FeCoPt₂Ni₂ intermetallic (space group P6̄m2) (at a pressure of 4 GPa) was studied in DFT-PBEsol, where its relative volume variation equals -1.609 %.
Within rev-vdW-DF2, the vanadium telluride VTe₂ (space group R3m) (at a pressure of 1 GPa) is found to have a relative volume variation of -2.534 %.
corundum-type V2O3 (space group R-3c) (at 9 GPa) was studied in DFT (r2SCAN), where its relative volume variation equals -3.549 %.
rutile WO₂ (at a pressure of 3 GPa) was studied in DFT (r2SCAN), where its relative volume variation equals -0.927 %.
the yttrium platinum germanide YPt₂Ge₂ (space group P4/nmm) (at a pressure of 6 GPa) was studied in DFT-PBEsol, where its relative volume variation equals -4.406 %.
SNF (space group P-421c) (at 3 GPa) was studied in r2SCAN+D3(BJ) (remark: doubtful: two programs disagree under rev-vdW-DF2), where its relative volume variation equals -10.40 %.
MnFeNi₆ intermetallic (space group P4/mmm) (at a pressure of 4 GPa) was studied in DFT-PBEsol, where its relative volume variation equals -1.809 %.
C₆H₁₅N₃O₇ (space group P2₁) (at a pressure of 3 GPa) was studied in r2SCAN+D3(BJ), where its relative volume variation equals -11.33 %.
Within DFT (r2SCAN), the barium strontium ruthenium oxide BaSrRu₂O₆ (space group P6₃/mmc) (at a pressure of 4 GPa) is found to have a relative volume variation of -2.630 %.
Within DFT (r2SCAN), pre-perovskite PbTiO₃ (at a pressure of 15 GPa) is found to have a relative volume variation of -14.58 %.
Within DFT (r2SCAN), NbWCN (space group P3m1) (at a pressure of 12 GPa) is found to have a relative volume variation of -3.382 %.
Within DFT-PBEsol, TaNb₂MoCo₈ intermetallic (space group P3m1) (at a pressure of 2.5 GPa) is found to have a relative volume variation of -0.920 %.
AgPbOBr (space group P4/nmm) (at a pressure of 2 GPa) was studied in r2SCAN+rVV10, where its relative volume variation equals -8.559 %.
Nb₃ZnIn₂ intermetallic (space group P4/mmm) (at a pressure of 12 GPa) was studied in DFT (r2SCAN), where its relative volume variation equals -6.903 %.
MnRu2Li (space group R-3m) (at 12 GPa) was studied in DFT-PBEsol, where its relative volume variation equals -4.892 %.
Within hybrid DFT (HSE06), PbBPO₅ (space group P3₁21) (at a pressure of 6 GPa) is found to have a relative volume variation of -5.265 %.
Within hybrid DFT (HSE06), KCN (space group R3m) (at a pressure of 10 GPa) is found to have a relative volume variation of -24.98 %.
Within DFT (r2SCAN), GaAl₂B₂Sb₅ (space group R3m) (at a pressure of 2 GPa) is found to have a relative volume variation of -2.816 %.
Within DFT-PBEsol, NiTi intermetallic (space group P31m) (at a pressure of 4 GPa) is found to have a relative volume variation of -2.266 %.
Hf₅AlRh₄ intermetallic (space group P4/mmm) (at a pressure of 1.5 GPa) was studied in DFT (r2SCAN), where its relative volume variation equals -1.010 %.
Within r2SCAN+D3(BJ), Mo₂Re₂S₇Se (space group P3m1) (at a pressure of 1 GPa) is found to have a relative volume variation of -2.261 %.
Within DFT (r2SCAN), Ni₅Cu₃In₄ intermetallic (space group P3m1) (at a pressure of 16 GPa) is found to have a relative volume variation of -8.537 %.
Within DFT-PBEsol, ZrTiO4 (space group I41md) (at 9 GPa) is found to have a relative volume variation of -3.838 %.
Within hybrid DFT (HSE06), the barium bismuth sulfide Ba₄Bi₂S (space group I4/mmm) (at a pressure of 3 GPa) is found to have a relative volume variation of -8.323 %.
hexagonal GaTe (at a pressure of 8 GPa) was studied in r2SCAN+D3(BJ), where its relative volume variation equals -16.13 %.
the magnesium gold phosphide MgAuP (space group P6₃/mmc) (at a pressure of 8 GPa) was studied in DFT (r2SCAN), where its relative volume variation equals -8.223 %.
Y₅Cu₄Ga intermetallic (space group P4/mmm) (at a pressure of 1 GPa) was studied in DFT (r2SCAN), where its relative volume variation equals -1.318 %.
PtFe6Ni7 (space group P4/mmm) (at 6 GPa) was studied in DFT (r2SCAN), where its relative volume variation equals -2.743 %.
Within HSE06+D3, the platinum sulfide PtS₂ (space group R3̄m) (at a pressure of 4 GPa) is found to have a relative volume variation of -8.613 %.
Y₃TiCo₈ intermetallic (space group R3m) (at a pressure of 5 GPa) was studied in DFT (r2SCAN) (remark: doubtful), where its relative volume variation equals -3.623 %.
AuSe2Br6 (space group P-1) (at 1 GPa) was studied in r2SCAN+D3(BJ), where its relative volume variation equals -6.211 %.
Within DFT (r2SCAN), Ge₄SiC (space group P3m1) (at a pressure of 15 GPa) is found to have a relative volume variation of -12.37 %.